tetragonal MnCd2MgTe4 in #121; r2SCAN+rVV10; maximum on-site magnetic moment: 4.39 Bohr magnetons; μ0M: 0.00 T; FM stabilisation energy against the most favourable competing order: -5 meV per magnetic atom
tetragonal Th2BiO2 in #139; r²SCAN; maximum on-site magnetic moment: 0.13 Bohr magnetons; absolute spin polarisation at the Fermi level: 93 %
monoclinic VLi2O3 in #12; r2SCAN+U; maximum on-site magnetic moment: 0.70 Bohr magnetons; μ0M: 0.00 T; FM stabilisation energy against the most favourable competing order: -13.3 meV per magnetic atom
RaBaH3 in P21/m; r²SCAN; maximum on-site magnetic moment: 0.05 Bohr magnetons; μ0M: 0.09 T; absolute spin polarisation at the Fermi level: 10 %; FM stabilisation energy against the most favourable competing order: 27.4 meV per magnetic atom
hexagonal BiMn2Sb in #187; r²SCAN; maximum on-site magnetic moment: 4.01 Bohr magnetons; μ0M: 0.98 T; absolute spin polarisation at the Fermi level: 5 %; FM stabilisation energy against the most favourable competing order: 136 meV per magnetic atom
tetragonal Sn2FeZr5 in #140; r2SCAN+rVV10; maximum on-site magnetic moment: 2.57 Bohr magnetons; μ0M: 0.08 T; absolute spin polarisation at the Fermi level: 28 %; FM stabilisation energy against the most favourable competing order: 16 meV per magnetic atom
trigonal La3BN in #156; r2SCAN+rVV10 (remark: the magnetic order is undecided); maximum on-site magnetic moment: 0.44 Bohr magnetons; μ0M: 0.00 T; absolute spin polarisation at the Fermi level: 0.0 %; FM stabilisation energy against the most favourable competing order: -1 meV per magnetic atom
Ni2TaTe3 in P21/m; r2SCAN+rVV10 (remark: the magnetic order is undecided); maximum on-site magnetic moment: 0.25 Bohr magnetons; μ0M: 0.04 T; absolute spin polarisation at the Fermi level: 21 %; FM stabilisation energy against the most favourable competing order: 3 meV per magnetic atom
rhombohedral AlFeLa2O6 in #148; r2SCAN+U; maximum on-site magnetic moment: 4.00 Bohr magnetons; μ0M: 0.00 T; FM stabilisation energy against the most favourable competing order: -12 meV per magnetic atom
orthorhombic CrLi2O3 in #71; HSE; maximum on-site magnetic moment: 1.72 Bohr magnetons; μ0M: 0.48 T
orthorhombic FeTbC2 in #38; r²SCAN (remark: 4f moments left out); maximum on-site magnetic moment: 1.81 Bohr magnetons; μ0M: 0.00 T; absolute spin polarisation at the Fermi level: 0.0 %; FM stabilisation energy against the most favourable competing order: -34 meV per magnetic atom
tetragonal Au4Ti in #87; r²SCAN; maximum on-site magnetic moment: 0.60 Bohr magnetons; μ0M: 0.00 T; absolute spin polarisation at the Fermi level: 0.0 %; FM stabilisation energy against the most favourable competing order: -17 meV per magnetic atom